Calculated properties

Ta<sub>2</sub>AuAl (I4/mmm) was studied in PET-MAD-S 1.6 (machine-learned potential), where its energy of formation equals -0.26 eV per atom.
Within r2SCAN+D4, C<sub>14</sub>H<sub>4</sub>Te<sub>12</sub> (P2<sub>1</sub>) (remark: doubtful: it includes the strain energy of another functional's geometry) is found to have an energy of formation of 0.63 eV per atom.
Within LDA, HfRhPdZn (I-4m2) (remark: doubtful: it includes the strain energy of another functional's geometry) is found to have an energy of formation of -0.76 eV per atom.
Na4TaNb3N8 (P-4) was studied in PBEsol, where its energy of formation equals -0.89 eV per atom.